First-principles data

Crystal  Symmetry  System  Functional  Remark  Overall reaction energy per atom removed [eV]
fluorinated (0001)-oriented alpha-phase Al2O3, fluorine areal density 10.2×10¹⁴ cm⁻²  -  reaction Al* + 3 F* + 3 HNMe2(g) → Al vacancy + Al(NMe2)3(g) + 3 HF(g) at a top Al atom (originally bonded to 3 F and 3 O), with surface reconstruction, 1.37 nm² surface cell  ωB97M-V//r2SCAN+rVV10  r2SCAN+rVV10 missed its lab check on which materials etch; the starting site has a lower form; the surface has many rebuilt forms, and lower ones may exist  7.66
YF3(010)  -  reaction Y* + 3 F* + Hacac(g) → Y vacancy + YF2(acac)(g) + HF(g) at a top Y atom (originally bonded to 8 F), 1.66 nm² cell  r2SCAN+rVV10  this method missed its lab check on which materials etch  5.74
SrF2(111) facet  -  reaction Sr* + 2 F* + 2 Sn(acac)2(g) → Sr vacancy + Sr(acac)2(g) + 2 SnF(acac)(g) at a top Sr atom (originally bonded to 7 F), lateral cell area of 1.29 nm²  ωB97M-V//r2SCAN+rVV10  r2SCAN+rVV10 missed its lab check on which materials etch  5.42
bulk HfF4  C2/c  etch reaction HfF4(s) + 4 HBr(g) → HfBr4(g) + 4 HF(g)  ωB97M-V//r2SCAN+rVV10  only r2SCAN+rVV10 has a lab check's verdict  3.54